Relaxed structures from a DFT study of randomly placed Mo atoms on Cu sites in Cu (Fm-3m); 2.9 per 100 lattice sites, begun with parallel moments

They can include metastable forms, forms that only their symmetry keeps from distorting, and reference structures, such as a clean host or a free molecule. Many lattices were held, and may come from another functional. Learned potentials proposed many of the starting structures, and made any amorphous part.

A periodic cell (202 Cu and 6 Mo atoms), relaxed in PBEsol with the lattice free:
208
Lattice="3.5728 -8.9528 8.9175 3.5709 -7.1666 -10.7046 12.5301 5.3855 0.0037" pbc="T T T"
Cu 5.282 -7.095 -8.859
Cu 7.162 -5.327 -8.873
Cu 10.773 -5.343 -8.905
Cu 8.95 -3.564 -8.903
Cu 12.528 -3.534 -8.902
Cu 16.104 -3.546 -8.863
Cu 14.325 -1.763 -8.894
Cu 5.35 -8.966 -7.116
Cu 8.954 -8.963 -7.121
Cu 10.756 -7.167 -7.097
Cu 3.548 -7.149 -7.093
Cu 7.158 -7.148 -7.131
Cu 8.964 -5.356 -7.118
Cu 12.5 -5.369 -7.092
Cu 16.121 -5.385 -7.075
Cu 5.362 -5.35 -7.117
Cu 7.159 -3.567 -7.122
Cu 10.738 -3.57 -7.13
Cu 14.307 -3.559 -7.095
Cu 12.52 -1.776 -7.129
Cu 14.305 0.025 -7.115
Cu 8.932 -10.755 -5.354
Cu 7.153 -8.959 -5.367
Cu 5.37 -7.167 -5.358
Cu 8.945 -7.168 -5.354
Cu 3.588 -5.365 -5.366
Cu 7.16 -5.366 -5.354
Cu 5.374 -3.568 -5.357
Cu 8.95 -3.578 -5.355
Cu 7.171 -1.793 -5.369
Cu 10.731 -1.787 -5.361
Cu 12.488 0.013 -5.379
Cu 5.374 -10.756 -5.333
Cu 10.734 -8.966 -5.335
Cu 12.52 -7.17 -5.322
Cu 16.095 -7.171 -5.326
Cu 10.719 -5.373 -5.331
Cu 14.306 -5.373 -5.337
Cu 12.511 -3.582 -5.34
Cu 16.094 -3.578 -5.333
Cu 14.292 -1.792 -5.345
Cu 8.941 -12.529 -3.579
Cu 7.162 -10.75 -3.564
Cu 10.712 -10.729 -3.561
Cu 14.313 -10.745 -3.56
Cu 5.374 -8.972 -3.576
Cu 8.925 -8.955 -3.576
Cu 12.525 -8.959 -3.55
Cu 16.102 -8.944 -3.554
Cu 3.591 -7.19 -3.575
Cu 7.148 -7.174 -3.58
Cu 10.728 -7.172 -3.57
Cu 14.309 -7.162 -3.555
Cu 17.882 -7.143 -3.56
Cu 5.371 -5.378 -3.587
Cu 8.926 -5.392 -3.57
Cu 12.518 -5.373 -3.562
Cu 16.096 -5.36 -3.566
Cu 3.596 -3.57 -3.587
Cu 7.165 -3.587 -3.579
Cu 10.713 -3.606 -3.574
Cu 14.3 -3.575 -3.56
Cu 5.388 -1.79 -3.578
Cu 8.957 -1.797 -3.591
Cu 12.478 -1.818 -3.564
Cu 7.201 -0.004 -3.624
Cu 10.727 0 -3.582
Mo 14.292 0.017 -3.554
Cu 12.466 1.829 -3.58
Cu 7.139 -16.075 -1.776
Cu 8.899 -14.27 -1.781
Cu 7.132 -12.504 -1.781
Cu 10.721 -12.533 -1.78
Cu 14.327 -12.482 -1.751
Cu 5.353 -10.733 -1.781
Cu 8.942 -10.748 -1.775
Cu 12.515 -10.737 -1.774
Cu 16.115 -10.711 -1.775
Cu 7.153 -8.958 -1.788
Cu 10.726 -8.959 -1.786
Cu 14.314 -8.948 -1.777
Cu 17.89 -8.924 -1.767
Cu 5.375 -7.171 -1.796
Cu 8.954 -7.182 -1.788
Cu 12.515 -7.163 -1.783
Cu 16.103 -7.147 -1.779
Cu 3.61 -5.394 -1.783
Cu 7.171 -5.408 -1.793
Cu 10.722 -5.38 -1.789
Cu 14.312 -5.365 -1.79
Cu 1.737 -3.596 -1.775
Cu 5.416 -3.628 -1.792
Cu 8.941 -3.597 -1.798
Cu 12.509 -3.596 -1.777
Cu 16.106 -3.572 -1.782
Cu 7.187 -1.795 -1.821
Cu 10.714 -1.828 -1.796
Cu 14.299 -1.819 -1.768
Cu 5.444 0.025 -1.844
Cu 8.963 -0.017 -1.799
Cu 12.458 -0.018 -1.772
Cu 10.705 1.81 -1.787
Cu 12.488 3.603 -1.814
Mo 3.555 -1.769 -1.65
Cu 7.118 -14.285 0.023
Cu 8.937 -12.524 0.013
Cu 7.151 -10.738 0.004
Cu 10.731 -10.738 0.007
Cu 14.307 -10.707 0.014
Cu 8.94 -8.956 -0.003
Cu 5.372 -8.949 -0.009
Cu 12.505 -8.942 -0.009
Cu 16.107 -8.937 0.009
Cu 3.577 -7.169 -0.011
Cu 7.164 -7.178 0
Cu 10.731 -7.163 0.003
Cu 14.307 -7.147 -0.009
Cu 17.88 -7.13 0.008
Cu 5.399 -5.405 0.014
Cu 8.952 -5.394 0
Cu 12.51 -5.366 -0.014
Cu 16.093 -5.347 -0.003
Cu 3.567 -3.703 0.015
Cu 7.208 -3.63 -0.008
Cu 10.711 -3.583 0.003
Cu 14.307 -3.587 0.004
Cu 5.541 -1.865 -0.004
Cu 1.6 -1.828 0.015
Cu 8.924 -1.805 -0.001
Cu 12.502 -1.809 -0.007
Mo 3.589 -0.038 0.002
Cu 7.174 0.003 0.011
Cu 10.697 -0.036 -0.011
Cu 14.294 -0.031 -0.016
Cu 5.406 1.845 0.022
Cu 8.956 1.815 0.006
Cu 12.489 1.754 -0.029
Cu 10.767 3.637 0
Mo 3.581 -1.747 1.665
Cu 7.147 -12.509 1.79
Cu 5.36 -10.723 1.772
Cu 8.944 -10.731 1.787
Cu 12.53 -10.738 1.776
Cu 7.157 -8.949 1.792
Cu 10.737 -8.949 1.783
Cu 14.297 -8.93 1.765
Cu 5.36 -7.17 1.775
Cu 8.956 -7.174 1.79
Cu 12.52 -7.146 1.773
Cu 16.095 -7.135 1.762
Cu 3.562 -5.403 1.8
Cu 7.183 -5.393 1.79
Cu 10.734 -5.364 1.778
Cu 14.298 -5.355 1.768
Cu 1.731 -3.628 1.79
Cu 5.399 -3.638 1.791
Cu 8.944 -3.587 1.792
Cu 12.511 -3.566 1.77
Cu 16.11 -3.567 1.774
Cu 7.17 -1.823 1.821
Cu 10.715 -1.786 1.782
Cu 14.318 -1.801 1.769
Cu 12.531 -0.057 1.784
Cu 5.474 0.046 1.842
Cu 8.919 -0.023 1.807
Mo 10.761 1.784 1.817
Cu 12.534 -8.943 3.536
Cu 14.316 -7.141 3.537
Cu 17.87 -7.117 3.54
Cu 12.529 -5.343 3.54
Cu 16.077 -5.343 3.541
Cu 10.738 -3.551 3.55
Cu 14.308 -3.555 3.545
Cu 7.15 -10.726 3.571
Cu 5.353 -8.949 3.566
Cu 8.946 -8.95 3.568
Cu 3.568 -7.162 3.56
Cu 7.138 -7.155 3.551
Cu 10.744 -7.143 3.557
Cu 5.366 -5.379 3.566
Cu 8.954 -5.356 3.555
Cu 3.57 -3.609 3.576
Cu 7.155 -3.588 3.579
Cu 8.944 -1.799 3.591
Cu 12.524 -1.79 3.574
Cu 10.732 -0.034 3.614
Cu 14.304 -0.001 3.576
Cu 5.331 -10.748 5.329
Cu 7.14 -8.943 5.349
Cu 5.351 -7.147 5.335
Cu 8.926 -7.136 5.291
Cu 12.565 -7.135 5.301
Cu 7.155 -5.354 5.333
Cu 10.752 -5.31 5.304
Cu 14.296 -5.325 5.331
Cu 16.075 -3.556 5.325
Cu 12.532 -3.544 5.345
Cu 14.312 -1.767 5.345
Cu 3.567 -5.378 5.351
Cu 8.943 -3.57 5.352
Cu 10.732 -1.799 5.383
Cu 5.269 -8.901 7.087
Cu 3.558 -7.12 7.138
Cu 7.165 -7.115 7.089
Mo 10.748 -7.104 7.089
Cu 8.924 -5.318 7.131
Cu 12.57 -5.302 7.128
Cu 14.34 -3.52 7.132

A periodic cell (202 Cu and 6 Mo atoms), relaxed in PBEsol with the lattice free:
208
Lattice="3.5745 -7.177 -10.7399 -10.7472 3.5591 -7.1482 7.1669 10.7304 -3.5506" pbc="T T T"
Cu -0.003 7.1 -21.422
Cu -3.58 1.744 -19.649
Cu -1.834 3.558 -19.627
Cu -0.02 5.327 -19.628
Cu -5.405 -1.82 -17.861
Cu -3.605 -0.049 -17.857
Cu -3.608 3.542 -17.859
Cu -1.818 5.341 -17.853
Cu -0.018 7.119 -17.851
Cu -1.853 1.745 -17.832
Cu -0.039 3.559 -17.833
Cu 1.768 5.335 -17.824
Cu -5.403 -3.617 -16.071
Cu -7.184 -1.827 -16.092
Cu -3.606 -1.822 -16.065
Cu -5.395 -0.041 -16.083
Cu -1.833 -0.036 -16.062
Cu -3.621 1.753 -16.071
Cu -0.017 1.757 -16.088
Cu 3.602 1.756 -16.087
Cu -1.82 3.538 -16.083
Cu 1.795 3.544 -16.09
Cu 5.396 3.544 -16.084
Cu -3.608 5.337 -16.091
Cu -0.03 5.332 -16.077
Cu 3.606 5.339 -16.088
Cu -1.828 7.125 -16.084
Cu 1.783 7.122 -16.07
Cu -0.033 8.91 -16.079
Cu -3.595 -3.616 -14.307
Cu 0.026 -3.593 -14.3
Cu -5.403 -1.824 -14.304
Cu -1.783 -1.799 -14.292
Cu 1.801 -1.792 -14.297
Cu -7.203 -0.036 -14.323
Cu -3.608 -0.021 -14.285
Cu 0.019 -0.008 -14.321
Cu 3.592 -0.025 -14.308
Cu -5.411 1.762 -14.315
Cu -1.8 1.766 -14.318
Cu 1.806 1.767 -14.317
Cu 5.387 1.757 -14.302
Cu 0.001 3.538 -14.326
Cu 3.605 3.538 -14.317
Cu -3.619 3.552 -14.326
Cu 7.168 3.559 -14.292
Cu -1.824 5.31 -14.317
Cu 1.807 5.312 -14.34
Cu 5.388 5.34 -14.301
Cu -3.604 7.113 -14.299
Cu -0.037 7.109 -14.325
Cu 3.638 7.137 -14.342
Cu -1.812 8.912 -14.282
Cu 1.773 8.921 -14.326
Cu -1.757 -3.601 -12.553
Cu -3.574 -1.829 -12.566
Cu 0.002 -5.398 -12.52
Cu 1.795 -3.592 -12.511
Cu 0.021 -1.797 -12.531
Cu 3.585 -1.789 -12.503
Cu -5.419 -0.025 -12.546
Cu -1.758 0.005 -12.547
Cu 1.794 -0.005 -12.525
Cu 5.376 -0.021 -12.512
Cu -7.184 1.743 -12.524
Cu -3.608 1.796 -12.548
Cu 0.019 1.787 -12.536
Cu 3.591 1.77 -12.521
Cu 7.161 1.768 -12.507
Cu -5.419 3.545 -12.525
Cu -1.806 3.537 -12.549
Cu 5.391 3.541 -12.522
Cu 1.812 3.558 -12.532
Cu 8.945 3.555 -12.494
Cu -3.625 5.306 -12.539
Cu -0.009 5.291 -12.548
Cu 3.629 5.313 -12.524
Cu 7.167 5.346 -12.51
Cu -5.423 7.118 -12.54
Cu -1.81 7.077 -12.546
Mo 1.828 7.116 -12.536
Cu 5.384 7.123 -12.511
Cu -3.623 8.899 -12.522
Cu -0.025 8.92 -12.513
Cu -1.818 10.715 -12.494
Cu 0.015 -3.615 -10.755
Cu -1.745 -1.824 -10.756
Cu -1.81 5.308 -10.765
Cu -3.72 7.042 -10.775
Cu 0.074 7.069 -10.758
Cu 1.801 -5.398 -10.738
Cu 3.568 -3.59 -10.735
Cu 1.785 -1.796 -10.738
Cu 5.363 -1.81 -10.727
Cu -7.188 -0.025 -10.732
Mo -3.572 -0.006 -10.747
Cu 0.001 -0.003 -10.743
Cu 3.574 -0.01 -10.731
Cu -8.981 1.752 -10.735
Cu -5.427 1.789 -10.727
Cu -1.756 1.82 -10.739
Cu 1.792 1.778 -10.738
Cu 5.377 1.767 -10.733
Cu -7.211 3.547 -10.718
Cu 3.603 3.543 -10.73
Cu -3.608 3.553 -10.745
Cu 0.02 3.574 -10.735
Cu 7.145 3.569 -10.726
Cu -5.442 5.314 -10.742
Cu 1.838 5.306 -10.718
Cu 5.379 5.346 -10.715
Cu 8.944 5.342 -10.715
Cu 3.619 7.139 -10.689
Cu 7.17 7.127 -10.716
Cu -5.374 8.922 -10.706
Cu 1.8 8.957 -10.692
Cu -3.619 10.723 -10.674
Cu -0.015 10.709 -10.67
Cu -1.799 12.485 -10.67
Mo -1.838 8.797 -10.603
Cu 1.779 -3.6 -8.96
Cu 0.008 -1.826 -8.965
Cu 3.564 -1.81 -8.955
Cu 1.782 -0.013 -8.96
Cu 5.348 -0.02 -8.951
Cu -3.573 1.814 -8.951
Cu 3.592 1.772 -8.959
Cu -5.423 3.579 -8.954
Mo -1.827 7.203 -8.984
Cu -3.539 -1.808 -8.943
Cu -5.398 -0.03 -8.939
Cu -1.737 -0.006 -8.938
Cu -7.22 1.76 -8.935
Cu 0.013 1.797 -8.935
Cu 1.815 3.548 -8.941
Cu -8.965 3.55 -8.912
Cu -1.781 3.598 -8.945
Cu 5.366 3.56 -8.935
Cu -7.178 5.348 -8.899
Cu -3.631 5.313 -8.936
Cu 0.031 5.343 -8.947
Cu 3.59 5.348 -8.934
Cu 7.156 5.352 -8.923
Cu -5.392 7.113 -8.903
Cu 1.799 7.129 -8.929
Cu 5.396 7.148 -8.915
Cu 8.941 7.138 -8.924
Cu 3.59 8.911 -8.914
Cu -1.813 10.732 -8.857
Cu 1.849 10.727 -8.87
Cu -0.023 12.503 -8.866
Cu -3.715 8.97 -8.833
Cu 0.095 8.974 -8.847
Cu -1.763 -1.822 -7.162
Cu 1.78 -1.812 -7.171
Cu -3.543 -0.032 -7.163
Cu 0.016 -0.036 -7.173
Cu 3.562 -0.024 -7.17
Cu -1.808 1.793 -7.171
Cu 1.819 1.773 -7.18
Cu 5.34 1.766 -7.162
Cu 0.014 3.598 -7.168
Cu 3.577 3.568 -7.157
Cu 5.358 5.356 -7.162
Mo -5.361 1.804 -7.125
Cu -7.211 3.577 -7.113
Cu -3.555 3.614 -7.129
Cu -5.395 5.331 -7.11
Cu -1.773 5.356 -7.114
Cu 1.813 5.36 -7.145
Cu -3.634 7.128 -7.094
Cu 0.048 7.144 -7.113
Cu 3.596 7.14 -7.136
Cu 7.159 7.14 -7.127
Cu 1.845 8.924 -7.094
Cu 5.383 8.924 -7.122
Cu -1.796 8.953 -7.094
Cu 0.026 10.733 -7.099
Cu 3.618 10.713 -7.107
Cu -0.003 -1.802 -5.372
Cu -1.798 -0.041 -5.362
Cu 1.808 -0.039 -5.368
Mo 0.016 1.786 -5.359
Cu 3.55 1.771 -5.37
Cu 1.826 3.606 -5.351
Cu -1.77 7.148 -5.364
Cu -3.517 1.792 -5.331
Cu -5.363 3.596 -5.302
Cu -1.788 3.605 -5.333
Cu -3.585 5.38 -5.327
Cu 0.023 5.356 -5.341
Cu 3.605 5.375 -5.348
Cu 1.824 7.134 -5.323
Cu 5.382 7.153 -5.342
Cu 3.61 8.929 -5.327
Cu 7.166 8.927 -5.314
Cu 5.387 10.719 -5.322
Cu -5.342 1.784 -3.57
Cu 3.591 3.577 -3.553
Cu 0.01 -0.038 -3.544
Cu -1.779 1.78 -3.524
Cu 1.812 1.797 -3.536
Cu 0.017 3.606 -3.529
Cu 1.813 5.366 -3.544
Cu 3.601 7.151 -3.543
Cu 5.368 8.952 -3.539
Cu 0.014 1.783 -1.773
Cu 1.799 3.581 -1.757

A periodic cell (202 Cu and 6 Mo atoms), relaxed in PBEsol with the lattice free:
208
Lattice="0.0119 7.1252 10.6713 0.0061 -10.6903 7.1159 14.4445 0.0017 0.0145" pbc="T T T"
Cu 7.228 0.004 0.012
Cu 0.001 -1.789 1.718
Cu 1.753 0.133 1.716
Cu 7.213 -1.773 1.796
Cu 10.801 -1.785 1.766
Cu 5.449 0.031 1.799
Cu 9.022 0.004 1.789
Cu 12.623 0.032 1.764
Mo 3.521 -1.764 1.868
Mo 1.919 -1.783 3.48
Cu 1.823 -5.359 3.568
Cu 12.611 -5.314 3.583
Cu 3.688 -3.68 3.622
Cu 0.023 -3.609 3.555
Cu 7.24 -3.562 3.572
Cu 10.796 -3.574 3.568
Cu 5.456 -1.782 3.607
Cu 9.032 -1.781 3.571
Mo 12.653 -1.785 3.573
Cu 0.015 0.047 3.56
Cu 7.248 0 3.577
Cu 10.805 0.013 3.573
Cu 3.682 0.126 3.633
Cu 1.809 1.806 3.573
Cu 5.479 1.807 3.58
Cu 9.023 1.796 3.583
Cu 12.61 1.769 3.578
Cu 12.619 -7.113 5.334
Cu 7.248 -5.352 5.348
Cu 1.814 -7.067 5.38
Cu 5.45 -7.13 5.352
Cu 9.017 -7.131 5.358
Cu 3.645 -5.379 5.384
Cu 10.81 -5.344 5.351
Cu 14.444 -5.338 5.374
Cu 1.838 -3.606 5.374
Cu 5.457 -3.58 5.367
Cu 9.025 -3.565 5.356
Cu 12.634 -3.584 5.383
Cu 0.012 -1.784 5.39
Cu 3.665 -1.788 5.378
Cu 7.248 -1.78 5.362
Cu 10.813 -1.779 5.373
Cu 1.83 0.043 5.365
Cu 5.454 0.021 5.364
Cu 9.033 0.005 5.357
Cu 12.637 0.03 5.387
Cu 3.632 1.821 5.389
Cu 7.244 1.793 5.359
Cu 10.83 1.788 5.356
Cu 14.439 1.787 5.371
Cu 1.806 3.539 5.377
Cu 5.437 3.565 5.357
Cu 12.631 3.56 5.358
Cu 1.801 -8.887 7.054
Cu 5.46 -8.909 7.128
Cu 9.031 -8.908 7.126
Cu 12.601 -8.889 7.12
Cu 3.643 -7.138 7.136
Cu 7.235 -7.13 7.135
Cu 10.825 -7.123 7.124
Cu 14.424 -7.116 7.123
Cu 5.46 -5.352 7.124
Cu 12.614 -5.366 7.119
Cu 9.032 -5.349 7.133
Cu 3.643 -3.573 7.125
Cu 7.239 -3.568 7.133
Cu 10.828 -3.569 7.128
Cu 14.449 -3.571 7.131
Cu 1.835 -1.777 7.104
Cu 5.453 -1.782 7.133
Cu 9.028 -1.783 7.14
Cu 12.631 -1.779 7.13
Cu 0.012 0.005 7.123
Cu 3.642 0.004 7.111
Cu 7.232 0.004 7.124
Cu 10.83 0.005 7.136
Cu 1.813 1.786 7.15
Cu 5.441 1.793 7.136
Cu 9.034 1.786 7.127
Cu 12.635 1.795 7.149
Cu 3.628 3.578 7.146
Cu 7.241 3.568 7.126
Cu 10.83 3.565 7.128
Cu 14.438 3.57 7.14
Cu 1.818 -5.346 7.166
Cu 3.643 -8.913 8.885
Cu 7.26 -8.895 8.914
Cu 10.819 -8.904 8.912
Cu 14.407 -8.876 8.887
Cu 1.81 -7.188 8.861
Cu 5.443 -7.135 8.904
Cu 9.047 -7.119 8.909
Cu 12.62 -7.131 8.908
Cu 3.66 -5.359 8.873
Cu 7.238 -5.351 8.912
Cu 14.415 -5.355 8.879
Cu 10.842 -5.342 8.909
Cu 5.441 -3.568 8.9
Cu 9.034 -3.573 8.904
Cu 12.639 -3.579 8.879
Cu 1.82 -3.533 8.874
Cu 0.013 -1.79 8.869
Cu 3.642 -1.783 8.891
Cu 7.238 -1.788 8.907
Cu 10.827 -1.795 8.893
Cu 1.837 -0.027 8.872
Cu 5.436 0 8.897
Cu 9.018 -0.001 8.886
Cu 12.641 -0.009 8.893
Cu 3.629 1.77 8.88
Cu 7.236 1.785 8.898
Cu 10.828 1.787 8.894
Cu 14.45 1.779 8.888
Cu 1.812 3.577 8.881
Cu 5.435 3.566 8.901
Cu 9.031 3.571 8.896
Cu 12.631 3.584 8.896
Cu 3.638 5.348 8.904
Cu 10.822 5.347 8.91
Cu 14.424 5.341 8.9
Cu 7.24 5.35 8.892
Mo 1.815 -5.379 10.647
Cu 12.625 -1.809 10.632
Cu 0.027 -0.016 10.616
Cu 10.802 -0.007 10.639
Cu 1.818 1.755 10.608
Cu 12.63 1.79 10.627
Cu 3.626 3.536 10.643
Cu 14.437 3.548 10.645
Cu 1.791 5.333 10.637
Cu 3.655 -7.163 10.678
Cu 14.413 -7.158 10.692
Cu 7.243 -7.107 10.688
Cu 10.84 -7.123 10.688
Cu 5.424 -5.347 10.682
Cu 9.043 -5.342 10.686
Cu 12.649 -5.347 10.685
Cu 7.231 -3.572 10.681
Cu 10.84 -3.576 10.678
Cu 14.432 -3.554 10.671
Cu 3.649 -3.549 10.667
Cu 1.83 -1.79 10.674
Cu 5.453 -1.777 10.672
Cu 9.029 -1.796 10.676
Cu 3.635 -0.005 10.658
Cu 7.247 0 10.673
Cu 5.441 1.779 10.664
Cu 9.028 1.787 10.665
Cu 7.233 3.564 10.673
Cu 10.823 3.566 10.668
Cu 5.454 5.348 10.664
Cu 9.018 5.346 10.677
Cu 12.628 5.338 10.688
Cu 0.016 -1.789 12.427
Cu 3.647 -1.766 12.438
Cu 1.82 0.038 12.414
Cu 5.447 0.004 12.441
Mo 12.625 -0.006 12.438
Cu 3.65 1.78 12.43
Cu 7.254 1.767 12.446
Cu 10.798 1.799 12.447
Cu 14.453 1.777 12.436
Cu 1.795 3.447 12.383
Cu 12.634 3.523 12.43
Cu 9.044 -7.116 12.466
Cu 3.648 -5.359 12.476
Cu 14.428 -5.35 12.487
Cu 7.228 -5.347 12.459
Cu 10.847 -5.338 12.46
Cu 1.825 -3.568 12.454
Cu 5.432 -3.562 12.458
Cu 9.023 -3.578 12.46
Cu 12.645 -3.553 12.46
Cu 7.235 -1.783 12.456
Cu 10.814 -1.818 12.455
Cu 9.049 -0.015 12.452
Cu 5.457 3.542 12.459
Cu 9.01 3.574 12.452
Cu 1.819 -5.339 14.229
Cu 5.455 -5.347 14.245
Cu 9.043 -5.339 14.234
Cu 12.615 -5.342 14.245
Cu 3.65 -3.577 14.25
Cu 7.233 -3.56 14.235
Cu 10.838 -3.566 14.244
Cu 5.431 -1.778 14.231
Cu 9.036 -1.794 14.236
Cu 3.662 0.039 14.223
Cu 7.247 -0.018 14.232
Cu 5.489 1.757 14.239
Cu 9.022 1.773 14.234
Cu 14.43 -3.585 14.258
Cu 12.646 -1.808 14.266
Mo 1.818 -1.749 14.266
Cu 10.81 -0.004 14.26
Cu 14.442 0.034 14.259
Cu 1.816 -3.593 16.024
Cu 5.448 -3.559 16.018
Cu 9.038 -3.564 16.017
Cu 12.631 -3.573 16.035
Cu 3.669 -1.753 16.025
Cu 7.246 -1.784 16.009
Cu 10.833 -1.783 16.021
Cu 14.414 -1.772 16.053
Cu 10.836 -3.564 17.795
Cu 14.427 -3.552 17.78
Cu 3.633 -3.531 17.765
